Computed values

formula  space group  case  expt.  theory  remark  result
MgPd$_{14}$Pt  P4/mmm  -  -  r2SCAN meta-GGA  -  magnetic moment per atom 0.30 μB per atom
BaGe(AsO$_{4}$)$_{2}$  C2/m  -  -  HSE06 hybrid DFT  -  calculated minimum vertical gap between the valence and conduction bands 5.24 eV; calculated energy gap including spin-orbit interaction 5.13 eV; mass density 4.76 g/cm³; energy relative to competing phases -6 meV atom⁻¹
SrMg9Ag3  C2/m  (001) surface  -  r2SCAN meta-GGA  -  work function 3.66 eV
Hg$_{5}$SeS$_{4}$  P3m1  -  -  r2SCAN+rVV10  -  mass density 7.65 g/cm³; energy relative to competing phases 45 meV atom⁻¹; cohesive energy per atom 2.07 eV per atom
CdO  Fm$\bar{3}$m  Mn$_{\mathrm{i}}$  -  r2SCAN meta-GGA  -  binding energy E$_{b}$ of one inserted Mn atom -1.83 eV; ΔV on adding one Mn atom 27.2 Å^3; difference in total cell magnetic moment (with minus without one interstitial Mn atom) 5.03 μ_B
CaZn$_{7}$O$_{8}$  P3m1  (10$\bar{1}$0) surface  -  the study of adsorption in HSE06+D4 (starting from r2SCAN's structures)  -  energy of adsorption of hydrogen from D4-corrected HSE06 0.22 eV
Ce$_{2}$Te$_{5}$  Cmcm  -  -  r2SCAN+rVV10  -  Wulff shape elongation 1.02; flatness of the equilibrium crystal habit 3.14; surface area fraction of the dominant form on the equilibrium crystal shape 59 %; average surface energy of the equilibrium crystal shape 0.34 J/m²; formation energy ΔE$_{f}$ for a 5 nm crystallite -1.210 eV per atom; sphericity of the Wulff shape 0.74
YPdAg  Cmcm  (001) surface  -  r2SCAN meta-GGA  -  work function 3.82 eV
CuCrAs$_{2}$S$_{6}$  P$\bar{3}$1c  -  -  r2SCAN+rVV10  -  incompressibility 37 GPa
Sr$_{3}$ZnNb$_{2}$O$_{9}$  P$\bar{3}$m1  -  density = 5.667 g/cm³ (1:2 ordered hexagonal perovskite, theoretical density from lattice parameters)  r2SCAN meta-GGA  -  mass density 5.63 g/cm³; energy relative to competing phases -6 meV atom⁻¹; cohesive energy per atom 6.02 eV per atom
Y3Ge4  Cmcm  (010) surface  -  r2SCAN meta-GGA  -  r2SCAN molecular adsorption energy of N$_{2}$ -0.79 eV
In$_{3}$AlN$_{4}$  Cm  -  -  derived from a search for surface states (r2SCAN)  may differ on a face or cut of like energy  fraction of the bulk semilocal band gap retained at the surface 67 %
Sc5O7  C2/m  (101) surface  -  r2SCAN meta-GGA  on (101), nearest to Sc  r2SCAN activation energy for H$_{2}$ dissociation from the gas phase 0.001 eV
L12 ScGa3  Pm-3m  -  -  r2SCAN meta-GGA  -  mass density 6.25 g/cm³; cohesive energy per atom 3.65 eV per atom; DOS(E$_{F}$) 0.432 per eV per atom
chalcopyrite ZnSnAs$_{2}$  -  (110) surface  -  r2SCAN meta-GGA  -  r2SCAN molecular adsorption energy of CH$_{4}$ -0.08 eV
orthorhombic ZnGeN$_{2}$  Pna2$_{1}$  -  -  r2SCAN+rVV10  -  Fröhlich α$_{e}$ 0.47; large-polaron binding energy E$_{p}$ (electrons) 40.0 meV; electron large-polaron effective mass 0.220 m_e; Fröhlich coupling constant for holes 1.28; E$_{b}$ of the large hole polaron 111.4 meV; Fröhlich polaron mass for holes 1.837 m_e